DFT results

compound, symmetry, case, method, result
CuSi2, Cmcm, -, DFT-r2SCAN, density ρ 3.94 g/cm3; ΔE vs. competing phases 43 meV/atom; cohesive energy per atom 4.40 eV atom⁻¹; total DOS at the Fermi energy 0.13 per eV per atom
Sc2SnO2, I4/mmm, -, DFT-r2SCAN, density ρ 4.68 g/cm3; ΔE vs. competing phases 82 meV/atom; cohesive energy per atom 6.08 eV atom⁻¹; total DOS at the Fermi energy 0.17 per eV per atom
Mg2CoO4, Cmmm, -, r2SCAN+U, density ρ 4.04 g/cm3; ΔE vs. competing phases 22 meV/atom
Cu2WSe4, I-42m, -, r2SCAN+rVV10, density ρ 6.33 g/cm3; cohesive energy per atom 4.29 eV atom⁻¹
Zn3SnO5, Pmma, -, r2SCAN+rVV10, density ρ 6.27 g/cm3; ΔE vs. competing phases 19 meV/atom; cohesive energy per atom 4.27 eV atom⁻¹
AlTiS3, Cm, -, r2SCAN+rVV10, density ρ 3.13 g/cm3; ΔE vs. competing phases 28 meV/atom; cohesive energy per atom 5.02 eV atom⁻¹; total DOS at the Fermi energy 0.26 per eV per atom
CuP, P-1, no spin, r2SCAN+rVV10, density ρ 5.10 g/cm3; cohesive energy per atom 3.87 eV atom⁻¹; total DOS at the Fermi energy 0.237 per eV per atom
Ni3Ga2Ge, P6/mmm, -, DFT-r2SCAN, density ρ 7.77 g/cm3; cohesive energy per atom 4.29 eV atom⁻¹; total DOS at the Fermi energy 0.455 per eV per atom
Mg3CrTi2N6, P2/c, -, DFT-PBEsol, density ρ 4.47 g/cm3; ΔE vs. competing phases 52 meV/atom; total DOS at the Fermi energy 0.23 per eV per atom
MgAl3SbO8, R-3m, -, DFT-r2SCAN, density ρ 4.34 g/cm3; ΔE vs. competing phases 232 meV/atom; cohesive energy per atom 5.50 eV atom⁻¹
NdPd3H4, P6_3/mmc, -, r2SCAN+rVV10, density ρ 9.05 g/cm3; ΔE vs. competing phases 26 meV/atom; total DOS at the Fermi energy 0.25 per eV per atom
HfTiSbSe6, P2_1/m, -, r2SCAN+rVV10, density ρ 5.99 g/cm3; ΔE vs. competing phases 45 meV/atom; cohesive energy per atom 4.39 eV atom⁻¹; total DOS at the Fermi energy 0.18 per eV per atom
CaAl5P3, Pm, -, DFT-r2SCAN, density ρ 2.30 g/cm3; ΔE vs. competing phases 257 meV/atom; cohesive energy per atom 3.77 eV atom⁻¹; total DOS at the Fermi energy 0.10 per eV per atom
Ni2Pd2Au, I4/mmm, -, DFT-r2SCAN, density ρ 12.72 g/cm3; ΔE vs. competing phases 36 meV/atom; cohesive energy per atom 4.20 eV atom⁻¹; total DOS at the Fermi energy 0.60 per eV per atom
Ca2AgTaO6, P2_1/m, -, DFT-r2SCAN, density ρ 5.99 g/cm3; ΔE vs. competing phases 62 meV/atom; cohesive energy per atom 5.68 eV atom⁻¹
Fe3GaO4F4, Pm, -, r2SCAN+U, density ρ 4.84 g/cm3; ΔE vs. competing phases 21 meV/atom
Mg3TiO5, R-3m, -, r2SCAN+rVV10, density ρ 3.63 g/cm3; ΔE vs. competing phases 11 meV/atom; cohesive energy per atom 5.90 eV atom⁻¹
Sc9Ti16N30, C2/m, -, DFT-r2SCAN, density ρ 4.40 g/cm3; ΔE vs. competing phases 64 meV/atom; cohesive energy per atom 6.44 eV atom⁻¹; total DOS at the Fermi energy 0.08 per eV per atom
HoCCl6, C2/m, -, r2SCAN+rVV10, density ρ 2.96 g/cm3; ΔE vs. competing phases 20 meV/atom
Fe8CoRuRh6, Pm-3m, -, DFT-r2SCAN, density ρ 9.62 g/cm3; ΔE vs. competing phases 17 meV/atom; cohesive energy per atom 5.26 eV atom⁻¹; total DOS at the Fermi energy 0.61 per eV per atom
CaYCuO3, Pbcm, -, DFT-r2SCAN, density ρ 4.47 g/cm3; cohesive energy per atom 5.89 eV atom⁻¹
SmGdCrNiSi4, Pmmn, -, DFT-r2SCAN, density ρ 6.36 g/cm3; ΔE vs. competing phases 5 meV/atom; total DOS at the Fermi energy 0.27 per eV per atom
Ca3Co5Al2Si5, I4mm, -, DFT-r2SCAN, density ρ 4.36 g/cm3; ΔE vs. competing phases 92 meV/atom; cohesive energy per atom 4.49 eV atom⁻¹; total DOS at the Fermi energy 0.41 per eV per atom
Ti2NbAl2, Pmn2_1, -, DFT-r2SCAN, density ρ 4.89 g/cm3; ΔE vs. competing phases 23 meV/atom; cohesive energy per atom 4.98 eV atom⁻¹; total DOS at the Fermi energy 0.49 per eV per atom
Au2RuSe3, Pm, -, r2SCAN+rVV10, density ρ 9.68 g/cm3; ΔE vs. competing phases 69 meV/atom; cohesive energy per atom 3.97 eV atom⁻¹; total DOS at the Fermi energy 0.13 per eV per atom
Ca2Ge2O6(O2), P1, -, DFT-r2SCAN, density ρ 3.60 g/cm3; cohesive energy per atom 4.93 eV atom⁻¹
Zr2PtGe, P2_1/m, -, DFT-r2SCAN, density ρ 9.62 g/cm3; ΔE vs. competing phases 54 meV/atom; cohesive energy per atom 6.24 eV atom⁻¹; total DOS at the Fermi energy 0.66 per eV per atom
NbV2Pd9, I4/mmm, -, DFT-r2SCAN, density ρ 10.79 g/cm3; ΔE vs. competing phases 2 meV/atom; cohesive energy per atom 4.72 eV atom⁻¹; total DOS at the Fermi energy 0.63 per eV per atom
AgRuS3, P21, no spin, r2SCAN+rVV10, density ρ 6.08 g/cm3; cohesive energy per atom 4.26 eV atom⁻¹; total DOS at the Fermi energy 0.111 per eV per atom
TaCo2As3, P-6m2, -, r2SCAN+rVV10, density ρ 9.86 g/cm3; ΔE vs. competing phases 59 meV/atom; cohesive energy per atom 4.92 eV atom⁻¹; total DOS at the Fermi energy 0.51 per eV per atom
LiMnTe2, P-31m, -, DFT-r2SCAN, density ρ 5.63 g/cm3; cohesive energy per atom 3.02 eV atom⁻¹; total DOS at the Fermi energy 0.351 per eV per atom
AgFeO(SeO3), P-1, -, r2SCAN+U+rVV10, density ρ 5.19 g/cm3